compound, case, method, remark, result
(10-14) NiCl2 surface, "reaction Ni(en)* + 2 Cl* → Ni vacancy + NiCl2(en)(g) (en = ethylenediamine) at a top Ni atom (originally bonded to 5 Cl), in-plane supercell area: 1.44 nm2", RPBE//r²SCAN+rVV10, not checked against measurements, energy change on desorption of the etch product 0.94 eV
gas-phase dissociative ionization e⁻ + GaH2(NHMe) → GaH(NHMe)⁺ + H + 2 e⁻, -, ωB97M-V//ωB97X-D3(BJ), not checked against measurements, "E_th (thermochemical, 0 K) 10.11 eV"
loss of F⁺ from gas-phase FeF(CO)3⁺ leaving neutral Fe(CO)3, -, ωB97M-V//ωB97X-D3(BJ), not checked against measurements; far from the other functionals, dissociation energy at 0 K 14.73 eV
amorphous HfO2 surface with an OH density of 6.7 nm⁻², "reaction [C6H6N]* + HfI4 → I* + [C6H6N]HfI3 at a full inhibitor layer of aniline (bound by aniline + OH* → C6H6N* + H2O; 4.2 per nm²), 1.19 nm² periodic slab model", ωB97M-V//r²SCAN+rVV10, not checked against measurements; one patch of a glass that a learned potential made, E(adsorbed products) − E(separated reactants) -0.79 eV; ΔE_r for non-interacting reactants going to non-interacting products 0.20 eV
SiO2 on the polar faces of 4H-SiC, Si atom (bonded to 4 O at 1.61 to 1.62 Å; 4.2 Å from the defect's centre; 5.1 Å into the amorphous SiO2 from the interface at the C face (000-1) of 4H-SiC) at interstitial H (charge +1; 3.8 Å into the amorphous SiO2 from the interface at the Si face (0001) of 4H-SiC) in a stack, r²SCAN ΔSCF on HSE06 geometries, atoms' shifts narrowly missed their lab check; one small model of the interface; a bond of the stack has broken; the frozen core made Si's shifts 12% too large in test molecules; includes this model's interface dipole, Si 2p binding energy minus its average over interior sites of the 4H-SiC without the defect 3.22 eV
gas-phase dissociation GaCl2(OiPr) → GaCl2 + OiPr, -, PBE0-D3(BJ)//ωB97X-D3(BJ), not checked against measurements, bond dissociation energy at 0 K 3.53 eV
wurtzite GaN with Sc on 16.7% of the cation sites, "(0001) film at +1% biaxial strain, one quasi-random Ga40Sc8N48 cell, lowest unconstrained path found for polarization reversal in 48 formula units", HSE06 on r²SCAN+rVV10 geometries, -, calculated band gap (at the transition state) 3.17 eV
reaction Rh(C2H4)2(Cp)* → Rh(cyclo[CCHCHCHCH])(C2H4)2* + H* on Rh(111) precovered with 5.7 NH per nm², periodic surface cell of 1.57 square nanometres, r²SCAN+rVV10//rev-vdW-DF2, the same calculation in rev-vdW-DF2 missed its lab check on clean surfaces' barriers; any barrier to entering the layer is left out; the slab's lower magnetic state isn't used, apparent activation energy relative to the gas-phase reactant -0.35 eV